Simulation summary

DFT (PBEsol) gives Pb7S3Se3Te (#160) (remark: doubtful: the gap is so narrow that the bands may be inverted) a CBM effective mass of 0.11 m_e.
r2SCAN+rVV10 predicts that Ca3SeO6 (#148) (remark: doubtful) has a CBM effective mass of 0.69 m_e.
DFT (PBEsol) gives ordered Cd0.6Zn0.4Se0.6Te0.4 (#8) (-1.5% uniaxial strain parallel to [100]) a CBM effective mass of 0.06 m_e.
DFT (r2SCAN) predicts that ordered Sr0.5Ca0.5PbTe2 (#74) (ordering with Imma symmetry, 62% of pairs unlike) has a CBM effective mass of 0.16 m_e.
HSE06+D3 predicts that C4H10F4SnS2 (#14) has a CBM effective mass of 2.63 m_e.
mBJ gives SrNb2O6 (P-31m) (-1.6% biaxial strain in the (0001) plane) (remark: doubtful) a CBM effective mass of 2.04 m_e.
DFT (LDA) gives NaClF6 (#148) (remark: doubtful) a CBM effective mass of 1.98 m_e.
DFT (r2SCAN) predicts that HfPd2O6 (#162) has a CBM effective mass of 0.60 m_e.
DFT (r2SCAN) predicts that Sr3GeO5 (#215) has a CBM effective mass of 0.40 m_e.
DFT (r2SCAN) predicts that Sr2PbB3P3O15 (#5) (+1% uniaxial strain parallel to [100]) (remark: doubtful) has a CBM effective mass of 2.25 m_e.
DFT (r2SCAN) predicts that Li2CdGeSe3Te (#8) (remark: doubtful) has a CBM effective mass of 0.19 m_e.
rSCAN gives Fr3KBr4 (#65) (-3% uniaxial strain parallel to [010]) a CBM effective mass of 0.35 m_e.
rMS-RPBEl gives C6H8Al2O4 (#2) (-1% uniaxial strain parallel to [001]) a CBM effective mass of 0.86 m_e.
BEEF-vdW predicts that Sn2SBr2 (R-3m) has a CBM effective mass of 0.34 m_e.
TASK predicts that Mg3Hg3Se2Te4 (#156) has a CBM effective mass of 0.13 m_e.
r2SCAN+D3(BJ) gives C4S6 (#14) (external pressure of 6 GPa) a CBM effective mass of 0.89 m_e.